First-principles data

1. trigonal ordered Mg₀.₂₅Zn₀.₇₅O in P3m1, no. 156, neutral vacant Zn site (site 4 of 6), relative to the pure elements, supercell of 48 atoms: SevenNet-l3i5 (machine-learned potential) E_f 4.99 eV
2. monoclinic ordered MoS₀.₂₅Se₁.₇₅ in Pm, no. 6, neutral Mo self-interstitial, relative to the pure elements, supercell of 24 atoms: PBEsol (remark: doubtful: it includes the strain energy of another functional's geometry) E_f 2.96 eV
3. 6R-TaS₂, neutral B at an interstitial site, in the sulfur-rich limit, using a cell of 24 atoms: rVV10 E_f 1.11 eV
4. tetragonal CrNaN₂ in I4̄2d, no. 122, neutral Na-on-Cr antisite defect, relative to the pure elements, supercell of 32 atoms: r2SCAN (remark: doubtful: it includes the strain energy of another functional's geometry) E_f 2.33 eV
5. monoclinic B₅NP₄ in Cm, no. 8, neutral vacant P site (site 1 of 4), relative to the pure elements, supercell of 30 atoms: PBEsol E_f 4.53 eV
6. monoclinic Ti₂HfBa₃O₉ in Cm, no. 8, neutral vacant O site (site 1 of 6), relative to the pure elements, supercell of 30 atoms: PBEsol E_f 5.61 eV
7. AsSbSTe₂, neutral S-on-As antisite defect in a sheet, supercell of 35 atoms at an in-plane biaxial strain of +1.5%, chemical potentials of the pure elements: PBE+D3(BJ) (remark: doubtful: it includes the strain energy of another functional's geometry) E_f 1.02 eV
8. orthorhombic ordered MoSi₀.₅Ge₁.₅ in Pmc2₁, no. 26, neutral vacant Si site, relative to the pure elements, supercell of 24 atoms: vdW-DF (remark: doubtful: it includes the strain energy of another functional's geometry) E_f 1.75 eV
9. half-Heusler CuCdSb, neutral vacant Cd site, relative to the pure elements, supercell of 24 atoms: PBE E_f 0.24 eV
10. GaAl2PAs2 in P3m1, neutral P-on-As antisite (next to 4 Al), 24-atom cell, from the pure elements: MACE-MPA-0 (machine-learned potential) E_f -0.28 eV
11. cubic ordered Mg₀.₇₅Cd₀.₂₅O in Pm3̄m, no. 221, neutral Mg-on-Cd antisite defect, relative to the pure elements, supercell of 32 atoms: PET-OMat-S (machine-learned potential) E_f -4.39 eV
12. monoclinic WNbGeSi₃ in Pm, no. 6, neutral Ge-on-Si antisite defect (next to 4 Ge, 3 Nb, 1 Si and 2 W), relative to the pure elements, supercell of 24 atoms: PBE (remark: doubtful: it includes the strain energy of another functional's geometry) E_f 0.57 eV
13. GeSi5 in I-4m2, neutral Cu interstitial, 30-atom cell, Ge-rich: RPBE (remark: doubtful: it includes the strain energy of another functional's geometry) E_f 1.68 eV
14. Ga5AlAs6 in P3m1, neutral Ga vacancy (site 2 of 5), 36-atom cell, from the pure elements: PBE (remark: doubtful) E_f 3.26 eV
15. C14 Al₂Zr in P6₃/mmc, no. 194, neutral vacant Al site (site 2 of 2), in the aluminum-rich limit, using a cell of 36 atoms: PBEsol E_f 2.15 eV
16. rhombohedral IrMo in R3̄m, no. 166, neutral C at an interstitial site, in the iridium-rich limit, using a cell of 32 atoms: r²SCAN+SOC (remark: doubtful: it includes the strain energy of another functional's geometry) E_f 1.13 eV
17. RbMg2AsSe in I-4m2, neutral Rb interstitial, under -1% of biaxial strain in the (001) plane (on the ordered crystal's own axes), 25-atom cell, from the pure elements: MACE-MPA-0 (machine-learned potential) E_f -0.07 eV
18. trigonal MoSSe in P3̄m1, no. 164, neutral Se-on-Mo antisite defect, relative to the pure elements, supercell of 24 atoms: PET-OMat-S+D3(BJ) (machine-learned potential) E_f 5.14 eV
19. trigonal Al₃CuPt in P3̄m1, no. 164, neutral Pt self-interstitial, relative to the pure elements, supercell of 30 atoms: PBE E_f -1.66 eV
20. hexagonal NbMg₁₄Ca in P6̄m2, no. 187, neutral Ca self-interstitial, relative to the pure elements, supercell of 48 atoms: r2SCAN (remark: doubtful: it includes the strain energy of another functional's geometry) E_f 1.33 eV
21. tetragonal ordered CdS₀.₅Se₀.₅ in P4̄m2, no. 115, neutral Se-on-Cd antisite defect, relative to the pure elements, supercell of 32 atoms: r²SCAN+rVV10 E_f 3.19 eV
22. monoclinic Al₄Ga₄P₃As₅ in Pm, no. 6, neutral vacant Ga site (site 4 of 4), relative to the pure elements, supercell of 32 atoms: MACE-MPA-0 (machine-learned potential) E_f 3.44 eV
23. trigonal ordered W₀.₅Mo₀.₅Al₅ in P312, no. 149, neutral vacant Al site (site 3 of 5), relative to the pure elements, supercell of 36 atoms: SCAN (remark: doubtful: it includes the strain energy of another functional's geometry) E_f 2.12 eV
24. Pt3NiSi4 in Pm, neutral Pt vacancy (site 3 of 3), 32-atom cell, from the pure elements: MACE-MPA-0 (machine-learned potential) E_f 1.93 eV
25. trigonal ZnMgSSe in P3m1, no. 156, neutral vacant Mg site, relative to the pure elements, supercell of 36 atoms: PBEsol E_f 4.62 eV
26. tetragonal Ni₂SrAs₂ in I4/mmm, no. 139, neutral vacant Ni site, (001) biaxial strain ε = +1.2% (indexed on the ordered crystal's axes), 25 atoms per cell, elemental reference states: PBE E_f 0.51 eV
27. alpha-AlF3 in R-3c, neutral F interstitial, 32-atom cell, Al-rich: LDA (remark: doubtful: it includes the strain energy of another functional's geometry) E_f 6.39 eV
28. α-Li₂O, neutral O self-interstitial, in the lithium-rich limit, using a cell of 48 atoms: PW91 (remark: doubtful: it includes the strain energy of another functional's geometry) E_f 7.30 eV
29. NbRu2Al in Fm-3m, neutral Ru vacancy, 32-atom cell, from the pure elements: r2SCAN E_f 2.88 eV
30. Ba3SrTa2O9 in P-3m1, neutral O vacancy (6-fold site), 30-atom cell, from the pure elements: vdW-DF-cx (remark: doubtful: it includes the strain energy of another functional's geometry) E_f 6.46 eV
31. triclinic Al₃GaP₂As₂ in P1, no. 1, neutral Al-on-Ga antisite defect, relative to the pure elements, supercell of 32 atoms: PBEsol E_f -0.31 eV
32. GaAs in P3m1, neutral Cu interstitial, 36-atom cell, Ga-rich: MACE-MPA-0 (machine-learned potential) E_f 1.25 eV